Mg3Cu8Zn in Cm by r2SCAN -> density of states within about 0.4 eV of the Fermi level 0.358 states/eV per atom
V₆MnCo in #123, substitutional Ga on the Co site, 1-in-4 replacement by HSE06 -> density of states within about 0.4 eV of the Fermi level 0.716 states/eV per atom
Ag₅In in #189, substitutional Pb on the In site, 1-in-6 replacement by r2SCAN -> density of states within about 0.4 eV of the Fermi level 0.278 states/eV per atom
LaZr2CrN4 in P21/m by r2SCAN+rVV10 -> density of states within about 0.4 eV of the Fermi level 0.445 states/eV per atom
Fe₃CoP₄ in #6, substitutional Ni on the Co site, 1-in-4 replacement by PBEsol -> density of states within about 0.4 eV of the Fermi level 0.528 states/eV per atom, net spin moment of the cell 1.146 μB, largest spin moment on one atom 0.380 μB
SnAsTe3, Pb substituting for As in a sheet, 1 in 7 by HSE06 (remark: doubtful: the cells may differ in a second way, such as a distortion that only some of them made, so their differences needn't come from the stated change) -> density of states within about 0.4 eV of the Fermi level 0.343 states/eV per atom
Y₂Zn₂In in #127 by r2SCAN -> density of states within about 0.4 eV of the Fermi level 0.668 states/eV per atom
CrPd₃Au₂ in #10, substitutional Co on the Pd site (next to 6 Au, 2 Cr and 4 Pd), 1-in-12 replacement by PBEsol -> density of states within about 0.4 eV of the Fermi level 0.923 states/eV per atom, spin polarisation near the Fermi level -12.48 %, net spin moment of the cell 2.101 μB, largest spin moment on one atom 3.210 μB
half-Heusler MgNiSb in #216, substitutional Ag on the Mg site, 1-in-8 replacement by PBEsol -> density of states within about 0.4 eV of the Fermi level 0.485 states/eV per atom
Y₂Zr₂N₃ in #12 by r2SCAN -> density of states within about 0.4 eV of the Fermi level 0.368 states/eV per atom, shear modulus (Hill average) 106.0 GPa, Young's modulus (Hill average) 260.0 GPa, Poisson's ratio (Hill average) 0.227
Nb3SnS6 in P6322, neutral S-on-Sn antisite, 40-atom cell by r2SCAN -> density of states within about 0.4 eV of the Fermi level 0.429 states/eV per atom
Zr₂ZnN in #194, neutral Zn vacancy, periodic cell with 32 atoms by r2SCAN -> density of states within about 0.4 eV of the Fermi level 0.503 states/eV per atom
LaCu₄Al₈ in #12 by LDA -> density of states within about 0.4 eV of the Fermi level 0.305 states/eV per atom
NiAl₁₂ in #204 by HISS -> density of states within about 0.4 eV of the Fermi level 0.319 states/eV per atom
AuCu6Sn5 in P-6m2, neutral Sn vacancy (site 3 of 3), 36-atom cell by r2SCAN -> density of states within about 0.4 eV of the Fermi level 0.357 states/eV per atom
Y₅HfP₆ in #12 by r2SCAN -> density of states within about 0.4 eV of the Fermi level 0.171 states/eV per atom